compound; space group; system; functional; calculated band gap [eV]; expt.
Ga₃P₂As; Cc, monoclinic; (010) surface, 17.5 Å thick film; DFT (LDA); 0.9; -
RbFr₂Sb; P6₃/mmc, hexagonal; (0001) surface, 6.0 Å thick film; DFT (r2SCAN); 0.5; -
Pt₂TaMg; P4/mmm, tetragonal; (110) surface, 8.1 Å thick film; r²SCAN+SOC; 0.0; -
RuWTa₄; -; (110)-oriented film, approx. thickness 9 Å, Fe instead of the outermost Ru; hybrid DFT (HSE06); 0.0; -
IrSrBN; P4/nmm, tetragonal; -; HSE12; 0.0; -
Co2Pt3Ni4; C2/m; -; hybrid DFT (HSE06); 0.0; -
HfZr3CN3; P4mm; (110) surface, 4.6 Å film; hybrid DFT (HSE06); 0.0; -
Sb₂CrS₆; C2/m, monoclinic; -; BEEF-vdW; 0.0; -
muriate of potash; -; -; PBE0; 7.3; band gap = 8.4 eV (rocksalt)
Ni₄Mg₁₀SrBa; C2/m, monoclinic; -; SCAN+rVV10; 0.0; -
Mo₂MgSi₂; P4/mbm, tetragonal; -; hybrid DFT (HSE06); 0.0; -
HgZnMg₃STe₄; Cm, monoclinic; -; DFT (LDA); 0.2; -
InSnBi; I4mm; -; DFT (PBEsol); 0.0; -
Sn₂BaCs₂S₄; C2/m, monoclinic; -; DFT (LDA); 0.8; -
Li2SrAsH; Cmcm; (100) surface, 4.2 Å film; HISS; 2.2; -
NbSn2Se3S3; Cm; -; HSE06+D3(BJ); 0.0; -